Computed values

Q: What does revPBE give for orthorhombic ordered Al0.75In0.25N [Pmmm]?
A: The ΔEf is -0.73 eV/atom.

Q: What does vdW-DF-cx give for hexagonal Hf5Zr [P-6m2] (remark: doubtful: it includes the strain energy of another functional's geometry)?
A: The ΔEf is 0.00 eV/atom.

Q: What does PBEsol give for tetragonal Cs2AgBiI4Br2 [I4/mmm]?
A: The ε∞ (isotropic average) is 6.724 and the orientationally averaged refractive index in the long-wavelength limit is 2.593.

Q: What does PBE give for the (100) surface of rutile GeO2 [P42/mnm] (6.7 Å film)?
A: The electron affinity is 6.25 eV.

Task: estimate the PBE0@PBE result for rhombohedral Ga3PO7 [R3m].
Answer: computed largest gap near EF 6.337 eV and computed electronic gap between occupied and empty levels 6.337 eV

Q: What does r2SCAN give for the point defect B_C in otavite (cadmium carbonate) [R-3c] (12.5% B)?
A: The maximum atom-resolved spin moment is 0.216 μ_B.

Q: What does MACE-MPA-0 (machine-learned potential) give for a (010)-oriented surface of orthorhombic HfPdSi [Pnma] (7.8 Å film)?
A: The surface energy γ is 2.11 J/m^2.

Task: estimate the PBEsol result for a (100)-oriented surface of orthorhombic Cd4ZnS3Se2 [Imm2] (6.2 Å film).
Answer: VBM depth below vacuum 5.82 eV

Q: What does PBEsol give for Mg2InGa3O8 [R-3m]?
A: The lattice parameter a is 5.976 angstrom, the c is 15.00 angstrom, the density is 5.377 g/cm^3, the average nearest-neighbor distance ⟨dNN⟩ is 2.005 angstrom and the mean nearest-neighbour (NN) distance of magnesium for a coordination number of 4 is 1.995 angstrom.

Q: What does r2SCAN give for a (110)-oriented surface of zinc-blende tin carbide (5.3 Å film, hydrogen-capped)?
A: The VBM depth below vacuum is 4.83 eV.

Q: What does PBEsol give for a (11-20)-oriented surface of trigonal AgAuCuSn [P3m1] (6.3 Å film)?
A: The surface energy γ is 0.84 J/m^2.

Task: estimate the PBE result for rhombohedral InAlS3 [R32].
Answer: electron effective mass m* 0.13 m0

Task: estimate the LAK result for a (001)-oriented surface of B20 RuGe [P213] (9.7 Å film).
Answer: WF 4.47 eV

Q: What does MACE-MPA-0 (machine-learned potential) give for BaSrHfPbO6 [Pmmm]?
A: The ΔEf is -2.66 eV/atom.

Q: What does PBE give for the point defect V_Si^{0} (next to 2 Ni, 4 Pt and 2 Si) in monoclinic Pt2Ni2GeSi3 [Pm] (32-atom cell)?
A: The density of states N(E) averaged over approximately EF ± 0.4 eV is 0.278 states/eV per atom.

Task: estimate the PBE result for tetragonal CeCu2Ge2 [I4/mmm].
Answer: magnetization M 0.12 μB per atom

Task: estimate the PBE result for a (100)-oriented surface of monoclinic B3Al2As5 [C2] (8.2 Å film).
Answer: electron affinity 3.85 eV

Task: estimate the PBEsol+D3(BJ) result for an atomically thin sheet of monoclinic SnGeS2Se2 [C2/m] (1 layer).
Answer: ΔEf -0.24 eV/atom

Task: estimate the PBEsol result for InGaAl2Sb2As2 [Pm] (remark: doubtful: the gap is so narrow that the bands may be crossed or inverted).
Answer: computed electronic band gap 0.13 eV

Task: estimate the B3LYP result for the point defect V_In^{0} in cubic ordered InSb0.25P0.75 [P-43m] (32-atom cell).
Answer: computed largest gap near EF 0.581 eV and computed electronic gap between occupied and empty levels 0.000 eV

Q: What does PBE give for a (0001)-oriented surface of ilmenite zinc metastannate (9.5 Å film)?
A: The VBM depth below vacuum is 6.88 eV.

Q: What does PBE give for the point defect V_S^{0} in a sheet of GaS (gallium(II) sulfide) (36-atom cell)?
A: The VBM depth below vacuum is 5.92 eV.

Q: What does revPBE give for tetragonal BaFe2PAs [I4mm] (remark: doubtful: it includes the strain energy of another functional's geometry)?
A: The ΔEf is -0.59 eV/atom.

Q: What does PBE+D3(BJ) give for P substituting for S (site 5 of 6) in WMoS3Te [P3m1] (1 in 18)?
A: The lattice parameter a is 3.238 angstrom, the c is 24.66 angstrom, the doped-site bond distance d_avg, averaged over the 3 nearest neighbours is 2.429 angstrom and the relative variation of the volume per atom is -0.556 %.

Task: estimate the PBEsol result for PbCdTe2 [R-3m] (remark: doubtful: it includes the strain energy of another functional's geometry).
Answer: ΔEf -0.32 eV/atom

Q: What does PBEsol give for a (100) slab of HfO2 (hafnium dioxide) (about 9 Å thick)?
A: The lattice parameter a is 3.552 angstrom, the unit cell dimension b is 5.131 angstrom, the average nearest-neighbor distance ⟨dNN⟩ is 2.042 angstrom and the thickness t measured between outermost atomic centres is 7.245 angstrom.

Q: What does PBEsol give for the point defect Ga_Cd (next to 3 Se and 1 Te) in trigonal Cd3Hg3Se2Te4 [P3m1] (1 in 9)?
A: The lattice parameter a is 4.509 angstrom, the c is 21.95 angstrom, the doped-site bond distance d_avg, averaged over the 4 nearest neighbours is 2.632 angstrom and the relative variation of the volume per atom is -0.240 %.

Task: estimate the BLYP result for a (111)-oriented surface of cubic NbCd3 [Pm-3m] (7.3 Å film).
Answer: density of states N(E) averaged over approximately EF ± 0.2 eV 1.241 states/eV per atom

Q: What does PBE give for CoNi4Cu [Cm]?
A: The magnetization M is 0.68 μB per atom.

Q: What does HSE03 give for the point defect P_S in a sheet of ordered GeS0.25Se0.75 (1 in 4) (remark: doubtful)?
A: The total spin magnetic moment of the cell is 1 μ_B.

Q: What does PBE give for Ti4NiPt3Si4 [P-43m] (remark: doubtful)?
A: The mh* (harmonic average over directions) is 0.825 m0.

Q: What does PBEsol give for tetragonal LiSrAlIn2P4 [P-42m] (remark: doubtful: the cell and its end members may not have kept one structure)?
A: The ΔE_mix vs. P-43m LiSrIn3P4 and P-43m LiSrAl3P4 is -11.53 meV per atom.